Relaxed structures from a DFT study of S on O's site next to a vacancy of O in HfO2 (P21/c); on the O site with 3 Hf at 2.04 to 2.14 Å

They can include metastable forms, forms that only their symmetry keeps from distorting, and reference structures, such as a clean host or a free molecule. Many lattices were held, and may come from another functional. Learned potentials proposed many of the starting structures, and made any amorphous part.

A supercell with the defect (48 Hf, 94 O and 1 S atoms, charge -2), relaxed in r2SCAN:
143
Lattice="-4.2489 10.3633 -5.2169 4.2489 10.3633 5.2169 11.0918 -5.1816 -5.2374" pbc="T T T"
Hf 7.64 5.392 -8.868
O 6.044 6.499 -7.872
O 6.592 3.835 -7.69
O 6.688 9.065 -7.735
O 8.482 0.905 -7.059
O 3.324 6.044 -7.003
O 8.487 6.034 -7.045
O 8.489 11.253 -7.043
Hf 5.101 10.126 -6.763
Hf 5.052 4.968 -6.715
Hf 7.312 7.548 -6.363
Hf 7.299 2.38 -6.307
Hf 2.156 7.578 -6.298
O -1.159 8.526 -6.112
O 9.024 8.639 -6.051
O 9.026 -1.702 -6.041
O 3.889 3.449 -6.015
O 3.899 8.647 -6.025
O 8.971 3.509 -5.938
O 10.723 -3.957 -5.366
O 5.74 1.256 -5.352
O 10.838 1.304 -5.363
O 10.849 6.437 -5.352
O 0.856 11.642 -5.384
O 0.628 6.409 -5.332
O 5.734 6.437 -5.315
O 5.747 11.619 -5.344
O 10.827 11.602 -5.347
O 6.202 3.923 -5.084
O 1.11 9.086 -5.077
O 6.232 9.098 -5.127
S -1.62 11.171 -5.046
O 8.057 1.7 -4.427
O 2.939 6.903 -4.41
O 8.06 6.883 -4.447
O 3.026 12.084 -4.405
O 8.045 12.072 -4.429
Hf 9.769 7.978 -4.156
Hf -0.47 13.182 -4.165
Hf 9.872 -2.402 -4.142
Hf 4.644 2.794 -4.119
Hf 9.76 2.816 -4.13
Hf -0.49 7.998 -4.142
Hf 4.657 7.982 -4.146
Hf 4.69 13.185 -4.131
Hf 9.753 13.167 -4.137
Hf 6.895 0.191 -3.703
Hf 11.987 0.242 -3.724
Hf 1.748 5.395 -3.704
Hf 6.868 5.404 -3.696
Hf 11.988 5.404 -3.717
Hf 1.782 10.595 -3.727
Hf 6.873 10.569 -3.714
Hf 11.972 10.575 -3.726
Hf 6.884 15.792 -3.699
O 8.617 -0.892 -3.422
O 3.473 4.309 -3.412
O 8.571 4.299 -3.383
O 3.494 9.494 -3.421
O 8.591 9.479 -3.432
O 3.483 14.679 -3.429
O 8.568 14.666 -3.411
O -1.774 9.235 -3.225
O 5.332 1.33 -2.753
O 10.422 1.343 -2.734
O 0.187 6.534 -2.735
O 5.301 6.517 -2.716
O 10.415 6.517 -2.741
O 0.204 11.69 -2.729
O 5.323 11.692 -2.728
O 10.409 11.689 -2.743
O 5.28 16.885 -2.727
O 5.803 -1.337 -2.509
O 0.66 3.879 -2.538
O 5.785 3.856 -2.488
O 10.905 3.855 -2.513
O 5.803 9.026 -2.51
O 10.904 9.024 -2.509
O 0.687 9.05 -2.497
O 0.677 14.208 -2.499
O 5.789 14.211 -2.502
O 7.669 0.889 -1.839
O 12.724 6.046 -1.832
O 2.501 6.066 -1.814
O 7.626 6.071 -1.809
O 2.522 11.245 -1.816
O 7.626 11.231 -1.823
O 2.478 16.368 -1.816
Hf 4.164 -0.165 -1.548
Hf -0.896 4.985 -1.537
Hf 4.209 4.961 -1.518
Hf 9.357 4.991 -1.526
Hf -0.901 10.108 -1.527
Hf 4.226 10.15 -1.532
Hf 9.342 10.144 -1.536
Hf -0.895 15.325 -1.528
Hf 4.217 15.327 -1.529
Hf 6.511 2.385 -1.116
Hf 11.548 2.377 -1.103
Hf 1.323 7.57 -1.103
Hf 6.436 7.563 -1.087
Hf 11.587 7.562 -1.085
Hf 1.322 12.729 -1.1
Hf 6.432 12.731 -1.1
Hf 1.326 17.905 -1.097
Hf 1.267 2.374 -1.05
O 2.985 3.507 -0.774
O 8.199 3.497 -0.79
O 13.25 3.465 -0.814
O 3.042 8.657 -0.813
O 8.155 8.651 -0.809
O 3.041 13.824 -0.805
O 4.866 6.439 -0.117
O 9.984 6.46 -0.116
O 4.849 11.632 -0.124
O 5.353 3.93 0.104
O 10.506 3.947 0.102
O 0.223 4.012 0.063
O 0.241 9.111 0.113
O 5.357 9.098 0.095
O 10.473 9.11 0.098
O 0.244 14.274 0.111
O 5.362 14.275 0.099
O 0.213 19.422 0.123
O 2.079 6.912 0.788
O 7.178 6.914 0.811
O 12.314 6.908 0.797
O 2.079 12.073 0.798
O 7.185 12.074 0.773
O 2.081 17.197 0.753
Hf 3.8 7.997 1.078
Hf 8.902 8.008 1.095
Hf 3.796 13.174 1.088
Hf 6.005 5.39 1.515
Hf 6.019 10.606 1.517
O 2.605 4.327 1.808
O 2.607 9.484 1.797
O 7.725 9.532 1.782
O 2.585 14.654 1.805
O 4.434 6.519 2.487
O 4.463 11.694 2.523
O 4.935 9.028 2.714
Hf 3.368 10.124 3.701
